Simulation summary

RPBE//r²SCAN+rVV10 run on GaN(0001), with three Cl for every four top Ga atoms, etch step *GaCl + *N + HF(g) + HF(g) → *GaCl-F + *N-H + HF(g) (HF splitting its H-F bond over GaCl and N, with a second HF as the proton's relay), at a site where one N atom starts bonded to Ga at 1.93, Ga at 1.94, Ga at 1.95, Ga at 1.98 Å, 1.05 nm² cell (remark: not checked against measurements; other bonds change too; the polar slab has an unscreened field; the product isn't quite the equation's) finished: reaction energy (from the separated reactants to the separated products) = 1.51 eV, reaction energy (from the separated reactants to the adsorbed products, before desorption) = 1.89 eV
rev-vdW-DF2 run on layer of C adatoms on C54-TiSi2(131) with Si/Ti termination (lattice constants a < b < c), 1.11 nm² cell (remark: the surface itself rearranges; at best metastable in rev-vdW-DF2) finished: work function (11.8 per nm²) = 4.96 eV, mean Bader charge per adsorbate (11.8 per nm²) = -2.26 e